Computed values

Task: estimate the DFT-PBEsol result for TlNbSi2 [P63mc].
Answer: density of states within about 0.2 eV of the Fermi level 0.599 states/eV per atom

Task: estimate the DFT (LDA) result for ReSSe [P6̄m2].
Answer: density of states within about 0.2 eV of the Fermi level 0.866 states/eV per atom

Q: What does LAK give for HfTiNb₂Si₄ [Pm]?
A: The density of states within about 0.2 eV of the Fermi level is 0.440 states/eV per atom.

Q: What does DFT-PBEsol give for WNbMo₂ [P2/m]?
A: The density of states within about 0.2 eV of the Fermi level is 0.457 states/eV per atom, the mean Fermi velocity is 7.576 10⁵ m/s, the Drude plasma energy (mean over directions) is 7.383 eV and the resistivity times mean free path, ρλ (mean over directions) is 8.390 10⁻¹⁶ Ω m².

Q: What does DFT-PBEsol give for TaMoCuAl₅ [P4/mmm] (biaxial ε∥ = -2%, (001) plane)?
A: The density of states within about 0.2 eV of the Fermi level is 0.336 states/eV per atom, the energy relative to the unstrained cell is 13.52 meV/atom and the mean in-plane stress, positive in tension is -7.629 GPa.

Task: estimate the RPBE result for an ultrathin sheet of NbWS₂Se₂ (isotropic in-plane strain of -0.75%).
Answer: density of states within about 0.2 eV of the Fermi level 0.548 states/eV per atom

Task: estimate the WC result for ZrW2TiSi4 [Pm].
Answer: density of states within about 0.2 eV of the Fermi level 0.640 states/eV per atom

Task: estimate the DFT (LDA) result for ZrMoN₂ [P3̄m1] (remark: doubtful).
Answer: density of states within about 0.2 eV of the Fermi level 0.320 states/eV per atom

Task: estimate the DFT-PBE result for AuCuSn₂ [Imm2] (+3% (100) biaxial strain, out-of-plane dimension fixed).
Answer: density of states within about 0.2 eV of the Fermi level 0.369 states/eV per atom, energy relative to the unstrained cell 17.44 meV/atom and mean in-plane stress, positive in tension 4.166 GPa

Task: estimate the DFT (LDA) result for epsilon-titanium(II) hydride (biaxial ε∥ = +1%, (110) plane).
Answer: density of states within about 0.2 eV of the Fermi level 0.465 states/eV per atom, mean Fermi velocity 2.087 10⁵ m/s, energy relative to the unstrained cell 0.346 meV/atom and mean in-plane stress, positive in tension 0.292 GPa

Q: What does DFT (LDA) give for HfZr₄CN₄ [R3̄m] (biaxial ε∥ = +3%, (112̄0) plane)?
A: The density of states within about 0.2 eV of the Fermi level is 0.303 states/eV per atom, the energy relative to the unstrained cell is 33.75 meV/atom and the mean in-plane stress, positive in tension is 15.06 GPa.

Q: What does rVV10 give for SbNiS3 [C2/m] (at 4.5 GPa)?
A: The density of states within about 0.2 eV of the Fermi level is 0.451 states/eV per atom.